* KNa5(O2)3 [Amm2], (001) surface: DFT (r2SCAN) surface energy σ 0.55 J/m²
* CsAsTe [P-421c], (101) surface: r2SCAN+rVV10 surface energy σ 0.21 J/m²
* LuS<sub>2</sub>(100) [P2<sub>1</sub>/c, monoclinic], another cut: r2SCAN+rVV10 surface energy σ 0.81 J/m²
* Ti2GeO6 [P42/mnm], (100) surface: DFT (r2SCAN) surface energy σ 0.97 J/m²
* Sn<sub>2</sub>SbTe<sub>3</sub>(10-11) [P-3m1, trigonal]: DFT (r2SCAN) surface energy σ 0.04 J/m²
* Fe2CoAs2P4 [P-1], (20-3) surface, no spin: DFT (r2SCAN) surface energy σ 1.43 J/m²
* BaHg5 [P6/mmm], (11-21) surface: DFT (r2SCAN) (remark: perhaps lowered by a distortion) surface energy σ 0.30 J/m²
* LiPaO<sub>3</sub>(010) [Cmcm, orthorhombic]: DFT (r2SCAN) surface energy σ 0.40 J/m²
* Mg2HfZr3N6 [C2/m], (131) surface: DFT (r2SCAN) surface energy σ 1.38 J/m²
* Ga<sub>3</sub>OCl<sub>5</sub>(11-1) [P-1, triclinic]: r2SCAN+rVV10 surface energy σ 0.13 J/m²
* ReRu<sub>2</sub>Al<sub>3</sub>Ge<sub>2</sub>(110) [P4mm, tetragonal]: DFT (r2SCAN) surface energy σ 1.85 J/m²
* Cu<sub>2</sub>Be<sub>7</sub>SnTe<sub>10</sub>(110) [P-42<sub>1</sub>m, tetragonal]: DFT (r2SCAN) (remark: may be polar) surface energy σ 0.38 J/m²
* USi<sub>3</sub>(111) [Pm-3m, cubic]: DFT (r2SCAN) surface energy σ 1.24 J/m²
* Sc<sub>6</sub>SiN<sub>4</sub>(112) [I4/mmm, tetragonal]: DFT-PBEsol surface energy σ 1.31 J/m²
* Pd<sub>5</sub>Cu<sub>2</sub>In<sub>2</sub>(301) [P4<sub>2</sub>/mnm, tetragonal]: DFT (r2SCAN) surface energy σ 1.27 J/m²
* Hf7ZrO16 [P-1], (101) surface: DFT (r2SCAN) surface energy σ 1.50 J/m²
* Re<sub>2</sub>C(20-21) [P6<sub>3</sub>/mmc, hexagonal]: r2SCAN+rVV10 surface energy σ 3.34 J/m²
* Nb<sub>2</sub>CoB<sub>2</sub>(110) [P4/mbm, tetragonal]: DFT (r2SCAN) surface energy σ 3.24 J/m²
* TiTaReOs(11-20) [R-3m, rhombohedral]: DFT (r2SCAN) surface energy σ 3.30 J/m²
* LiLaMg<sub>2</sub>(111) [P4<sub>2</sub>/mmc, tetragonal]: DFT (r2SCAN) surface energy σ 0.86 J/m²
* CuSi<sub>2</sub>(210) [Fm-3m, cubic]: DFT (r2SCAN) surface energy σ 0.67 J/m²
* ZnGa2SnP4 [I-4], (102) surface: DFT (r2SCAN) surface energy σ 0.88 J/m²
* Ba<sub>3</sub>SrSc<sub>2</sub>Ta<sub>2</sub>O<sub>12</sub>(001) [P4<sub>2</sub>/mcm, tetragonal]: DFT (r2SCAN) surface energy σ 1.23 J/m²
* V2CrFe [Fm-3m], (110) surface, no spin: DFT-PBEsol surface energy σ 3.31 J/m²
* RbKAs(01-12) [R-3m, rhombohedral]: DFT (r2SCAN) surface energy σ 0.28 J/m²
* InGaSeS(11-20) [P6<sub>3</sub>mc, hexagonal]: r2SCAN+rVV10 surface energy σ 0.84 J/m²
* In<sub>5</sub>S<sub>7</sub>(20-3) [C2/m, monoclinic]: DFT (r2SCAN) (remark: perhaps lowered by a distortion) surface energy σ 0.21 J/m²
* TlCu<sub>3</sub>In<sub>6</sub>GeTe<sub>13</sub>(3-1-21) [R3, rhombohedral]: r2SCAN+rVV10 (remark: may be polar) surface energy σ 0.48 J/m²
* RbAuO<sub>2</sub>(100) [Pmmm, orthorhombic]: DFT (r2SCAN) surface energy σ 0.22 J/m²
* LaSbTe3 [Pnma], (100) surface: r2SCAN+rVV10 surface energy σ 0.39 J/m²
* KBa<sub>2</sub>PbTi<sub>2</sub>Nb<sub>2</sub>O<sub>12</sub>(211) [P-4m2, tetragonal]: DFT (r2SCAN) (remark: perhaps lowered by a distortion) surface energy σ 1.08 J/m²
* Ni<sub>2</sub>Be<sub>6</sub>Si(102) [I4<sub>1</sub>/amd, tetragonal], no spin: DFT (r2SCAN) surface energy σ 2.10 J/m²